The reaction Hf* + Cl* + HI(g) → HfI* + HCl(g) at a top Hf atom (originally bonded to 4 O and 3 Cl) on Cl-terminated m-HfO2(-111) (9.2 Cl nm⁻²) (simulation cell with a 1.31 nm² cross-section parallel to the surface) was studied in r2SCAN+rVV10 (remark: not checked against measurements; includes the strain of a crowded layer; may include a rearrangement of the surface), where its reaction energy of the ligand uptake step equals 0.12 eV. An O atom (neighbours Ga at 1.85 Å (which has 4 O), Zn at 1.94 Å (4 O), Ga at 1.95 Å (5 O)) in amorphous InGaZnO4 (defect-free, quenched sample 8, 1 eV broadening, energy scale calibrated to ZnO's measured peak) was studied in r2SCAN with half a core hole (remark: not checked against measurements; a learned potential made the glass), where its O K-edge absorption cross section at the 1st of 2 peaks equals 1.31 Mb and its oxygen K-edge photoabsorption cross section at peak 2 of 2 equals 1.17 Mb. Within LAK on r2SCAN geometries, Si3Ge (space group P-4m2) with substitutional P occupying 3.12% of the Ge sublattice (3.8×10²⁰ atoms/cm³) (atomically ordered alloy, neutral dopants on a regular lattice, r2SCAN cell of the dopant-free crystal, SOC off) (remark: not checked against measurements; the sampled k-points may miss some valleys) is found to have an EF − EC of 0.262 eV. Within rev-vdW-DF2, CH2OH adsorbed on Ir(211) (remark: some starts fell apart, so it may be short-lived) is found to have a Bader charge on the adsorbate (net) of -0.06 e, a ΔΦ_ads at an area of 1.09 nm² per adsorbate of -0.43 eV and a highest harmonic wavenumber of the adsorbate of 3457 cm-1. two H at a single O vacancy site in amorphous In Ga Zn oxide with In, Ga and Zn in the atomic ratio 1:3:2 (site-averaged) was studied in HSE06 + transition-state theory with r2SCAN prefactors (remark: a learned potential made the glass; not checked against measurements), where its log10 rate constant (s⁻¹) for the lowest-barrier conversion of two metal-bound H into one metal-bound H and a hydroxyl, q = 0, T = 100 °C equals -4.7, its log10 rate constant (s⁻¹) for the lowest-barrier conversion of two metal-bound H into one metal-bound H and a hydroxyl, q = 0, T = 250 °C equals 0.5 and its log10 rate constant (s⁻¹) for the lowest-barrier conversion of two metal-bound H into one metal-bound H and a hydroxyl, q = 0, T = 400 °C equals 3.5. Within a mean-field microkinetic model on rev-vdW-DF2 (worse than guessing on published processes), the thermal ALD cycle NiCl2 → purge → Al(CH3)3 → purge → H2 → purge for NiAl on the Al/Ni-terminated (110) surface of NiAl (doses: 10 Pa for 2 s then 100 Pa for 10 s then 100 Pa for 10 s, with 5 s purges) (remark: this model missed its lab check; growth from the precursor alone may be false; self-limited growth, with solid C favoured; the amount may depend on the film's assumed reach) is found to have a net growth per cycle (GPC) of Al at 400 °C of 19 atoms/nm² and a net growth per cycle (GPC) of Ni at 400 °C of 14 atoms/nm². the reactant complex of the gas-phase reaction MoO2Br2 + Si(OCH3)(OSiH3)3 → MoO2(CH3O)Br + SiBr(OSiH3)3 (singlet; second reactant: a molecular model of a methoxy group; surface modeled: silica) was studied in ωB97X-D3(BJ), where its molybdenum–bromine distance for the bond that the reaction cleaves equals 2.50 Å, its Mo-Br Mayer bond order (bond broken by the reaction) equals 0.95, its silicon–oxygen distance for the bond that the reaction cleaves equals 1.65 Å, its Si-O Mayer bond order (bond broken by the reaction) equals 0.99, its r(Mo–O) for the bond made in the reaction equals 2.34 Å and its Mayer bond index of the Mo-O bond that the reaction creates equals 0.20. The band of the O-H stretch of hydrogen-bonded OH bonded to two Al and Hf (the lower in wavenumber of 2 such; one mode per cell) at the reacting site after the step O-HfCl3* + H2O → O-HfCl2(OH)* + HCl (earlier: HfCl4 binds at O-H and loses Cl as HCl) on surface-hydroxylated α-Al2O3(0001) with bridge-bonded OH at an areal density of 15.3 nm⁻² (cell covering 1.4 square nanometres) was studied in rev-vdW-DF2 (remark: such values missed their lab check in r2SCAN+rVV10; the product may have lower forms), where its ω_harm equals 3203 cm-1. WO2Cl* → WOCl* + O* on the Si-terminated tetragonal WSi2(112) surface was studied in r2SCAN+rVV10//rev-vdW-DF2 (remark: this method puts whole depositions too far uphill; the surface itself rearranges), where its reaction energy with each species adsorbed separately equals -0.05 eV. Within transition-state theory with Eckart tunneling on ωB97M-V//ωB97X-D3(BJ), the gas-phase reaction Ru(C2H5)Cp(CO)2 + cyclo[OSiH2OSiH2OSiH2] → Ru(OSiH2OSiH2OSiH2CH2CH3)Cp(CO)2 (second reactant: a molecular model of a siloxane ring of three Si; surface modeled: silica) (remark: not checked against measurements; part of the path wasn't followed, so the barrier may be higher) is found to have a log10 of the bimolecular rate constant in cm³/(molecule·s) at 100 °C (high-pressure limit) of -49.2, a log10 of the bimolecular rate constant in cm³/(molecule·s) at 200 °C (high-pressure limit) of -42.1, a log10 of the bimolecular rate constant in cm³/(molecule·s) at 300 °C (high-pressure limit) of -37.5 and a log10 of the bimolecular rate constant in cm³/(molecule·s) at 400 °C (high-pressure limit) of -34.2. the vapor-phase conversion of TiCl4 and SiH2I2 into TiCl3I and SiH2ClI by exchange of ligands was studied in PW6B95-D3(BJ)//ωB97X-D3(BJ) (remark: not checked against measurements), where its 298 K activation enthalpy for the singlet channel measured from the separated-reactant asymptote equals 87.0 kJ mol⁻¹. A substitutional boron impurity at the aluminum site (BAl) in wurtzite aluminum nitride in P63mc (charge 0, atom: N with 4 Al at 1.87 to 1.88 Å, 3.1 Å from the defect) was studied in r2SCAN, where its N Bader charge q (ground state) equals -2.39 e and its N Bader charge variation ΔQ with respect to the perfect lattice equals 0.01 e.